{"formula": "MoIr3Mn2", "sg": "C2/m", "xc": "PBEsol", "remark": "not the ground state", "average Mn-site bond length (12 nearest neighbors) [Å]": 2.659}
{"formula": "FePt2Mn6", "sg": "C2/m", "xc": "r2SCAN", "remark": "not the ground state", "average Mn-site bond length (12 nearest neighbors) [Å]": 2.766}
{"formula": "CoPt3Mn4", "sg": "C2/m", "xc": "r2SCAN", "remark": "not the ground state", "average Mn-site bond length (12 nearest neighbors) [Å]": 2.745}
{"formula": "Mn2Pd2Ni3", "sg": "C2/m", "xc": "PBEsol", "average Mn-site bond length (12 nearest neighbors) [Å]": 2.628}
{"formula": "MnNiCu5", "sg": "Cm", "xc": "PBEsol", "remark": "not the ground state", "average Mn-site bond length (12 nearest neighbors) [Å]": 2.549}
{"formula": "MnCo2Pt4Ni", "sg": "P2/m", "xc": "PBEsol", "average Mn-site bond length (12 nearest neighbors) [Å]": 2.654}
{"formula": "MnPtPdNi", "sg": "P2/m", "xc": "r2SCAN", "average Mn-site bond length (12 nearest neighbors) [Å]": 2.705}
{"formula": "Mn2Pt3Ni3", "sg": "Cm", "xc": "r2SCAN", "remark": "not the ground state", "average Mn-site bond length (12 nearest neighbors) [Å]": 2.630}
{"formula": "Fe4PtMn3", "sg": "C2/m", "xc": "PBEsol", "remark": "doubtful", "average Mn-site bond length (12 nearest neighbors) [Å]": 2.495}
{"formula": "MnZnCd2In3", "sg": "C2/m", "xc": "r2SCAN", "average Mn-site bond length (12 nearest neighbors) [Å]": 3.021}